amorphous hydrogenated silicon-rich nitride (SiN:H) with 13 atomic percent hydrogen (simulation cell Si₅₂N₅₆H₁₆), reaction Si-Si + NH3 → Si-NH2 + H-Si of one molecule with one Si-Si bond, one representative reaction site, Si(a)–Si(b) = 2.36 Å, attacked Si(a) bonded to 1 H, 2 N, 1 Si, leaving Si(b) bonded to 3 N, 1 Si, ∠Si(a)–Si(b)–X = 104°, 107°, 116° by r2SCAN on r2SCAN+rVV10 geometries (remark: the same calculation in r2SCAN+rVV10 missed its lab check on reaction energies; the glass is a bond-switching model) -> reaction energy relative to the gas-phase molecule and the pristine glass (negative = exothermic) 0.77 eV
β-Ga₂O₃, complex formed by a nitrogen substitutional on oxygen and hydrogen in an interstitial position (N_O–Hᵢ), O site surrounded by 3 Ga atoms averaging 1.91 Å away, m_tot(q = +3) = 1 μB, m_tot(q = +2) = 0 μB, q = +2 not in its ground-state configuration by r2SCAN + one-dimensional multiphonon theory with HSE06 coupling (remark: the pair isn't bound at some charges; other routes probably dominate; depends on where the coupling is taken; such values missed their lab check badly, and real capture can be far faster) -> direct non-radiative multiphonon capture cross-section for electrons at 300 K, defect initially in charge state +3 7.7e-16 cm²
amorphous indium-gallium oxide (1:2 In:Ga), O atom (bonded to 3 Ga; 2.44 Å from the defect) at interstitial H (charge -1; as H on metal; nearest metals Ga at 1.6 Å, Ga at 2.0 Å, Ga at 2.9 Å, Ga at 3.0 Å and In at 3.1 Å) by HSE06 on r2SCAN geometries (remark: such values missed their lab check; a learned potential made the glass; usually not the lowest form at this charge; the sign means little, as η is near 1) -> oxygen-17 quadrupolar coupling C_Q -5.05 MHz
clean (110) facet of InAs, etch step Cl2(g) → Cl (on 1 As) + Cl (on 1 In) (Cl2 breaking its Cl-Cl bond), 1.57 nm² surface cell by r2SCAN+rVV10 (remark: not checked against measurements; no saddle was found) -> activation energy barrier with the start of the path taken as zero 0.00 eV
diamond cubic Si in Fd3̄m, complex formed by a substitutional zinc impurity and cobalt in an interstitial position (Zn_Si–Coᵢ), lowest-energy structure taken separately for each charge by DFT-r2SCAN -> relaxation volume in charge state -1 with the Fermi level at the valence band maximum 2.1 Å3, trace of the relaxation volume tensor for q = -1, E_F at the CBM 4.9 Å3, slope of defect formation energy vs. (001) biaxial tensile strain, charge state -1, Fermi level at VBM -16 meV/%, lowest slope of formation energy vs. tensile strain among defect orientations, uniaxial stress along [110], charge -1, Fermi level at the valence band maximum -18 meV/%, formation energy change per unit tensile strain under [110] uniaxial stress, highest value over orientations, q = -1, E_F at the valence band maximum 3 meV/%
bulk InAs (F-43m) in which 3.12% of the arsenic sites are occupied by chlorine (impurity density 5.6×10²⁰ cm⁻³), periodic array of neutral dopants, at the undoped r2SCAN+rVV10 lattice, site symmetry mm2, no spin-orbit coupling by HSE06 on r2SCAN geometries (remark: not checked against measurements) -> calculated bandgap of the undoped material 0.381 eV
gas-phase protolysis Pt(acac)2 + (CH3)2NNH2 → Pt(CH3N(CH3)NH)(acac) + Hacac, Hacac: acetylacetone (enol), acac: acetylacetonate by r2SCAN-D4//ωB97X-D3(BJ) (remark: the same calculation in ωB97M-V missed its lab check on activation energies; part of the path wasn't followed, so the barrier may be higher) -> enthalpy of activation at 298 K (singlet pathway, from separated reactants) 75.1 kJ/mol
reaction intermediate on the gas-phase addition pathway from CrO₂Cl₂ and NH₃ to Cr(NH₂O)(OH)Cl₂, singlet, whose only reacting bonds are the old H-N and the new N-O by r2SCAN-D4//ωB97X-D3(BJ) (remark: not checked against measurements; spin-contaminated) -> relative enthalpy at 298 K (vs. separated reactants) 109.1 kJ/mol
freestanding (001)-oriented Hf₀.₅Zr₀.₅O₂ thin film 6 cation layers thick, cut from the ferroelectric orthorhombic Pca2_1 phase, c polar axis, Hf and Zr ordered in alternate planes, 1×2 lateral cell, 2 pairs of OH⁻ (positive face) and H⁺ (negative face), 2 Sc at Hf sites plus 1 O vacancy per 53 Å² cell, dopants in the surface cation layer of the negative face by r2SCAN+rVV10 (remark: not checked against measurements; sensitive to the arrangement of H; the k-mesh can miss a band edge) -> ionisation energy of the positively polarised face 6.61 eV, ionization potential (IP) of the negative polar face 5.58 eV, E_vac − E_CBM at the positive polar face 2.71 eV, electron affinity (EA) on the face with negative polarisation charge 1.68 eV, calculated VBM–CBM gap (counting any surface states) 3.9 eV
first transition state in the aqueous cleavage of the Si-Si bond of SiF3-SiH3 (a cluster model of silicon) by HF2⁻ with NH4⁺, 3 further explicit waters, etchant at 1 mol/L, its parts already together, associative path; at this point: Si-F forms and H transfer by B3LYP-D4/C-PCM -> distance between the central Si and the leaving Si 2.323 Å, magnitude of the imaginary frequency ν‡ 170 cm⁻¹, silicon–fluorine separation along the forming bond 2.263 Å, entering group–reaction centre–leaving group angle 77 deg
amorphous InGaZnO_x (In/Ga/Zn molar ratio 1/2/1), Zn atom (bonded to 4 O; 3.93 Å from the defect) at interstitial H (charge -1; as a hydroxyl; nearest metals Ga at 2.5 Å, In at 2.7 Å, In at 3.0 Å, Ga at 3.1 Å and Zn at 3.1 Å) by DFT-r2SCAN (remark: not checked against measurements; a learned potential made the glass; it may ionize in a larger cell; metals trap two of the electrons, and in HSE06 such forms are almost never as stable as charge +1; without the cell's charged background, about 0.2 eV higher per unit of positive charge; with the core hole its sign may differ) -> initial-state zinc 1s core-electron binding energy minus its mean value in the film without defects -0.01 eV, Zn 1s BE shift (initial state only, same atom, defective minus pristine) -0.12 eV
amorphous InGaZnO_x (In/Ga/Zn molar ratio 10/1/1), O atom (bonded to 2 In and 1 Zn; to 3 In and 1 Zn without the defect; 3.59 Å from the defect) at interstitial H (charge -1; as a hydroxyl; nearest metals In at 2.5 Å, In at 2.6 Å, In at 2.7 Å, In at 2.7 Å and In at 3.0 Å) by LAK on r2SCAN geometries (remark: such values missed their lab check; a learned potential made the glass; it may ionize in a larger cell; metals trap two of the electrons, and in HSE06 such forms are almost never as stable as charge +1; includes a lasting rearrangement of the glass) -> oxygen-17 quadrupolar coupling C_Q 1.67 MHz
SiN(CH₃)₂ adsorbed on Ru/Si-terminated CsCl-type RuSi(110) precovered with 14.4 Si per nm², surface cell area 0.97 nm² by optB88-vdW//rev-vdW-DF2 (remark: the same calculation in rev-vdW-DF2 missed its lab check on clean surfaces; the surface itself rearranges) -> formation energy (gas-phase reference states: CH₄, NH₃, SiH₄, H₂) 0.92 eV, change in adsorption energy relative to the clean surface (positive = weaker binding) 0.49 eV
α-cristobalite SiO2(101) with 4.9 single silanols per nm², band of the torsion of CH3 bonded to N (mixed with the skeletal bend at Hf bonded to three N and two O; skeletal bend at N bonded to two C and Hf; one mode per cell) at the reacting site after the step O-H* + HfCp(NMe2)3 → O-Hf(NMe2)3* + CpH, 1.6 nm² cell by DFT-PBEsol (remark: such values missed their lab check in r2SCAN+rVV10; the product may have lower forms; less sure, as it couples to atoms that were held) -> band position (harmonic approximation) 282 cm⁻¹
α-Al₂O₃ in R3̄c, complex formed by a calcium substitutional on aluminum and a zirconium substitutional on aluminum (CaAl–ZrAl), charge +2, spin 1, about C1 symmetry, nucleus: Zr with 6 O at 2.00 to 2.10 Å, part of the defect, 5.35 Å from the atom with the most spin by r2SCAN on HSE06 geometries (remark: the isotropic part lacks core polarization; in a test radical the isotropic part was over 25% off the all-electron value) -> Zr-91 spin-dipolar hyperfine constant A_dip (A∥ = A_iso + 2A_dip) -0.05 MHz
amorphous InGaZnO_x (In/Ga/Zn molar ratio 2/1/1), O atom (bonded to 2 In and 1 Ga; 3.97 Å from the defect) at an O vacancy holding two H (charge 0; as two H on metals; the missing O was bonded to 3 In; nearest metals In at 1.9 Å, In at 2.1 Å, In at 2.3 Å, In at 3.1 Å and Ga at 3.4 Å) by LAK on r2SCAN geometries (remark: such values missed their lab check; a learned potential made the glass; the sign means little, as η is near 1) -> oxygen-17 quadrupolar coupling C_Q 3.39 MHz
layered hexagonal GaN co-doped with 8.33 cat% Be and 8.33 cat% Si, held flat, σ = 0, single SQS configuration, Ga₄₀Be₄Si₄N₄₈ by DFT (LDA) (remark: not checked against measurements) -> cell length a 3.216 Å, lattice parameter c 4.664 Å
Nb at the Σ13 symmetric tilt grain boundary of hcp Ru with boundary plane (314̄0) and tilt axis [0001], 1 solute atom per 0.83 nm² by RPBE (remark: only its sign in r2SCAN was checked against measurements; the host has moments that may be an artifact) -> effect of solute on work of separation, per solute atom, Rice-Wang (positive = cohesion-enhancing, negative = embrittling), ground-state solute site on either fracture surface 0.25 eV
Mo in Im3̄m, free-standing (111) slab, 1.18 nm thick,, 13 atomic layers thick, top surface covered by an ordered fluorine overlayer at 5.8 atoms nm⁻², T = 300 K, current ∥ [101̄] by PBEsol on rescaled r2SCAN geometries (remark: not checked against measurements) -> ballistic conductance per unit width 6.67 G₀/nm, area-normalized ballistic conductance 0.440 ×10¹⁵ S/m², conductance per unit cross section relative to bulk in the ballistic limit 0.356, conductivity relative to bulk at the same constant relaxation time 0.109, ballistic conductance normalized to the clean-film value in the same crystallographic direction 0.835
homogeneous gas reaction in which WO₂Cl₂ and Al(C₂H₅)₃ swap ligands to yield WO₂(C₂H₅)Cl and Al(C₂H₅)₂Cl by CCSD(T)//ωB97X-D3(BJ) (remark: not checked against measurements) -> reaction enthalpy ΔH_r (298 K) -69.1 kJ/mol
zirconium carbide (ZrC) in Fm3̄m, V_Zr–F complex by PBEsol on rescaled r2SCAN geometries (remark: not checked against measurements; the lone vacancy reconstructs, with host C displaced off the lattice sites) -> log10 of the vacancy concentration per host atom required to trap 50% of the F at 100 °C -57.0, log10 of the vacancy concentration per host atom required to trap 50% of the F at 400 °C -31.3, log10 of the vacancy concentration per host atom required to trap 50% of the F at 800 °C -19.4
an extra Ni atom in organosilicate glass (SiCOH) with one methyl group to three Si, charge +1, Fermi level at mid-gap, mean over cells' lowest sites by DD-PBE0 on r2SCAN geometries (remark: not checked against measurements; the glass is a bond-switching model) -> solution energy relative to a free nickel atom -1.80 eV
wurtzite Al₀.₆₇Sc₀.₃₃N(0001) thin-film capacitor with its top and bottom Mo(110) electrodes shorted together, 8 cation planes thick, ordered alloy with zigzag chains of the rarer cation, bcc Mo strained to fit the film, abrupt single-domain model, with Sc in place of all the outermost cations at its top interface, polarized away from the top interface by LDA on r2SCAN+rVV10 geometries (remark: not checked against measurements; carriers spilled into the film in r2SCAN+rVV10, so barriers and fields reflect a pinned band edge, not the interface) -> electron barrier shift ΔΦ_e at the upper interface (nonstoichiometric minus stoichiometric) -1.25 eV
protonolysis reaction TaFI₄(g) + HF(g) → TaF₂I₃(g) + HI(g) by transition-state theory with Eckart tunneling on PBE0-D3(BJ)//ωB97X-D3(BJ) (remark: the same calculation in ωB97M-V missed its lab check on rates) -> log10(k_∞/cm³ molecule⁻¹ s⁻¹) at 100 °C -13.8, log10(k_∞/cm³ molecule⁻¹ s⁻¹) at 200 °C -13.6, log10(k_∞/cm³ molecule⁻¹ s⁻¹) at 300 °C -13.4, log10(k_∞/cm³ molecule⁻¹ s⁻¹) at 400 °C -13.3